Computed values

Calculations on substitutional Ga on Si site 5 (2 Ti and 3 Si neighbours) in plane 1 of the a-Ti0.50Si0.50/Si contact (wide sample 9) with a tunnelling model on HSE06 with spin–orbit coupling yield a log10 of the specific contact resistance in Ω cm² of -8.62.
With HSE06 with spin–orbit coupling, we obtain for B for Ge in plane 2 (site 3, with 1 Ge and 3 Si as neighbours) at a contact of amorphous Ti0.33(Si,Ge)0.67 on Si0.5Ge0.5, sample 1 an impurity segregation energy from the bulk of -0.26 eV and an electron Schottky barrier shift ΔφBn of 0.557 eV.
With PET-MAD (a learned potential, grain ang: 20, relaxed ang: 14), we obtain for a 2-fold supercell of the Σ5(310) GB in Mo containing O at interstitial position 1 a segregation energy normalized by the number of defects of -1.97 eV, a grain boundary energy of 0.62 J/m² and an excess volume per unit grain boundary area of 0.303 Å.
With DFT (r2SCAN), we obtain for Se for Si in plane 1 (site 1, with 4 Si as neighbours) at a contact of amorphous Pt0.50Si0.50 on Si, sample 1 a volume expansion caused by the dopant of 4.51 Å³, a residual energy after dopant removal of 0.0018 eV and a magnitude of the residual volume change after removing the dopant of 0.16 Å³.
With HSE06 (VASP, on relaxed structures, arrangements: 3, test path: True), we obtain for the S jump via Si3+–O–Si4+ in Si(110)–SiO2 interface model C (crossing site 12, ∠Si–O–Si = 136°, strain ε = -0.1%) a migration barrier of 0.88 eV.
Calculations on O on Al(111) with HSE06 (our DFT code, free layers: 4, k points: 16, layers: 7) yield an oxygen adsorption energy (θ = 1/4 ML) of -4.40 eV and a change in work function at a coverage of 1/4 monolayer of -0.06 eV.
With r²SCAN (VASP, unrelaxed, k points: 4, spin orbit: False), we obtain for the Sb-on-Si defect in atomic layer 5 (site 3, next to 4 Si atoms) of the Si/amorphous Ni0.50Si0.50 junction, sample 4 an impurity segregation energy from the bulk of -0.49 eV and an electron Schottky barrier shift ΔφBn of -1.359 eV.
With r²SCAN (VASP, on a learned potential's structure, cutoff ev: 450, mesh ang: 45), we obtain for a Σ13(320) grain boundary in Cu a grain boundary energy of 0.849 J/m².
With kinetic Monte Carlo on the mean of r²SCAN and BEEF-vdW, we obtain for oxygen adsorbed on Co(0001) after dosing 10 L O2 at 300 K (remark: a bulk oxide is more stable) an O_ads coverage of 0.34 ML.
Calculations on the P diffusion step along Si³⁺-O-Si⁴⁺ linkage no. 5 (θ(Si-O-Si) = 132°) at the model C (110) Si/SiO2 interface with r²SCAN (VASP, relaxed, repeats: 2x1x1) yield a formation energy with respect to the atom in crystalline silicon of 2.45 eV.
Calculations on substitutional As on the Ge site coordinated by 1 Ti and 4 Ge (site 1) in an amorphous Ti0.33(Si,Ge)0.67 contact layer on Si0.5Ge0.5 (sample 2) with a tunnelling model on HSE06 with spin–orbit coupling yield a log10 of the specific contact resistance in Ω cm² of -8.66.
Calculations on a Σ11(332) grain boundary in W with B at interstitial site 2, F at interstitial site 3 and Si at the most open substitutional site with LDA (SIESTA, on a learned potential's structure, single-ζ) yield a specific resistance of 1.986 fΩ m².
Calculations on In for Si in plane 2 (site 2, with 4 Si as neighbours) at a contact of amorphous Ti0.33Si0.67 on Si, sample 4 with HSE06 with spin–orbit coupling yield an impurity segregation energy from the bulk of -0.86 eV and an electron Schottky barrier shift ΔφBn of 0.290 eV.
With HSE06 with spin–orbit coupling, we obtain for Se replacing Si in atomic layer 1 of the interface between amorphous Ti0.50(Si,Ge)0.50 and Si0.5Ge0.5 (site 1, coordinated to 2 Ge and 2 Si, wide sample 1) an impurity segregation energy from the bulk of -2.16 eV and an electron Schottky barrier shift ΔφBn of -0.112 eV.
With HSE06 (VASP, on relaxed structures, repeats: 2x1x1), we obtain for interfacial O in Si(111)/SiO2 (hop path Si⁰→Si³⁺→O, model E, entry #33, r(Si–Si) = 2.43 Å, θ(Si–O–Si) = 131°) a formation energy with respect to the atom in crystalline silicon of -2.01 eV.
With HSE06 with spin–orbit coupling, we obtain for B in a void of the film (site 1, with 1 Co and 3 Si as neighbours) at a contact of amorphous Co0.50Si0.50 on Si, sample 1 an impurity segregation energy from the bulk of -1.12 eV and an electron Schottky barrier shift ΔφBn of 0.01 eV.
With HSE06 with spin–orbit coupling, we obtain for S_i in the a-Ti0.50Si0.50 layer of a contact to Si (site 2, coordination 1 Ti + 4 Si, sample 1) an impurity segregation energy from the bulk of -2.80 eV and an electron Schottky barrier shift ΔφBn of 0.07 eV.
Calculations on the Si0.5Ge0.5/amorphous Ti0.62(Si,Ge)0.38 interface (sample 1) with C in place of Si at site 1 of layer 4 (neighboring atoms: 2 Ge and 2 Si) with HSE06 with spin–orbit coupling yield an impurity segregation energy from the bulk of -0.04 eV and an electron Schottky barrier shift ΔφBn of -0.005 eV.
Calculations on P in a void of the film (site 1, with 1 Ti, 2 Ge and 4 Si as neighbours) at a contact of amorphous Ti0.50(Si,Ge)0.50 on Si0.5Ge0.5, sample 14 with r²SCAN (VASP, relaxed, cells: 2) yield an impurity segregation energy from the bulk of 1.00 eV, an electron Schottky barrier shift ΔφBn of -0.047 eV and a volume expansion caused by the dopant of 12.2 Å³.
Calculations on O hopping along CH2(for O)-Si⁴⁺-CH2(for O) at a Si(001)/SiO2 interface, model A (around 10: Si-O-Si 134° and 118°) at +7.0% strain with HSE06 (CP2K, on relaxed structures) yield a total-energy change for the migration step of -0.410 eV.
Calculations on the arsenic atom moving along Si(II)-NH-Si(IV), where NH takes the place of O, at a rough interface between (001)-oriented silicon and SiO2 (across no. 6, Si-O-Si angle of 132 degrees) with HSE06 (CP2K, on relaxed structures, arrangements: 3, auxiliary basis: admm-tz2p, mesh: 1, test path: True) yield a migration barrier of 1.70 eV.
Calculations on S_i in the a-Hf0.50Si0.50 layer of a contact to Si (site 3, coordination 1 Hf + 5 Si, sample 4) with DFT (r2SCAN) yield a volume expansion caused by the dopant of 10.3 Å³, a residual energy after dopant removal of 0.14 eV and a magnitude of the residual volume change after removing the dopant of 8.0 Å³.
Calculations on the Si¹⁺–Si¹⁺–O pathway for silicon migration (entry 61, Si–Si distance of 2.31 Å and Si–O–Si angle of 150°) in model A of the interface between (110) silicon and SiO2 strained by -0.1% with r²SCAN (CP2K, relaxed, arrangements: 3) yield a total-energy change for the migration step of -2.19 eV.
With a tunnelling model on HSE06 with spin–orbit coupling, we obtain for Si-site B at the junction of amorphous Ni0.50Si0.50 with Si (sample no. 4, layer 1, site no. 3, local environment: 2 Ni, 3 Si) a log10 of the specific contact resistance in Ω cm² of -9.25.
With HSE06 (our DFT code, on a learned potential's structure, coarse mesh), we obtain for a 2-fold supercell of the Σ5(210) GB in Cu containing C at interstitial position 2 a segregation energy normalized by the number of defects of -0.79 eV and a grain boundary energy of 0.41 J/m².
With DFT (r2SCAN), we obtain for a Σ7(123) grain boundary in Mo with its tight atom taken out, in a 2-fold cell a segregation energy normalized by the number of defects of -1.54 eV, a grain boundary energy of 2.664 J/m², an excess volume per unit grain boundary area of 0.358 Å and a specific resistance of 0.932 fΩ m².
With MP2 (PySCF), we obtain for the pathway for SiHCl insertion into the H3Ge-OH bond a reaction energy E_rxn of -291.18 kJ/mol.
Calculations on a-SiO2 model B with B migrating along O-Si(IV)-O around site 60 (Si-O-Si = 130° and 141°) with hybrid DFT (HSE06) yield a migration barrier of 3.97 eV.
With DFT (r2SCAN), we obtain for the Ru (11-24) GB + S interstitial (site #1) a segregation energy normalized by the number of defects of -2.59 eV, a grain boundary energy of 0.65 J/m², an excess volume per unit grain boundary area of 0.595 Å and a specific resistance of 0.669 fΩ m².
With CCSD(T) at the basis limit, we obtain for the insertion of AlCl into the H3CH2Si–Cl bond a well depth of the reactant complex of 14.46 kJ/mol, an insertion barrier relative to separated reactants of 76.88 kJ/mol and a reaction energy E_rxn of -122.68 kJ/mol.
With a tunnelling model on HSE06 with spin–orbit coupling, we obtain for the Sb_Si defect at film site 4 of Si/a-Ti0.50Si0.50 interface sample 3 (coordination environment: 7 Ti, 3 Si) a log10 of the specific contact resistance in Ω cm² of -9.31.
With r²SCAN (our DFT code, on a learned potential's structure, mesh ang: 24, spin orbit: True), we obtain for a Σ11(113) grain boundary in Ir with P for its tight atom a segregation energy normalized by the number of defects of -1.34 eV.